Task: estimate the SCAN+rVV10 result for I_Te in Be1 Te4 Zn3 (P-43m) (site fraction 1/16) (remark: doubtful: it includes the strain energy of another functional's geometry).
Answer: substitutional energy 1.67 eV

Q: What does PBEsol give for Vac_Ga^{0} in Ga1 Ni2 V1 (P6_3/mmc) (32-atom simulation cell)?
A: The D(E) averaged from about 0.4 eV below to about 0.4 eV above E_F is 0.836 states/eV per atom.

Task: estimate the PBEsol result for Mg4 Mo3 N8 W1 (Imm2).
Answer: electron band mass 0.59 m_e

Q: What does r²SCAN give for the (010) surface plane of Co3 Si1 (Cmcm) (11.0 Å thick film)?
A: The D(E) averaged from about 0.2 eV below to about 0.2 eV above E_F is 0.599 states/eV per atom, the spin polarization near E_F is -41.51 % and the largest local magnetic moment (spin contribution) is 1.945 Bohr magnetons.

Task: estimate the r2SCAN+D3(BJ) result for Cu4 Hf1 Se6 Zr1 (Pm) (remark: doubtful).
Answer: reciprocal of the direction-averaged inverse hole effective mass 0.768 m_e

Task: estimate the PET-OMat-S (machine-learned potential) result for the (110) surface plane of Co3 Ni2 Pd1 (P4/mmm) (3.5 Å thick film).
Answer: γ_surf 2.07 J m-2

When bulk Sb2S3 (Pnma) is measured, the smallest direct gap is 1.72 eV (single crystal, optical absorption).
Task: estimate the HISS result for a free-standing 2D crystal of diantimony trisulfide (P2_1/c) (layer count 1).
Answer: theoretical direct band gap 3.287 eV

Task: estimate the LDA result for the (110) surface plane of Au1 Pd1 V1 (I4mm) (7.8 Å thick film).
Answer: net magnetic moment μ 0.29 μ_B/atom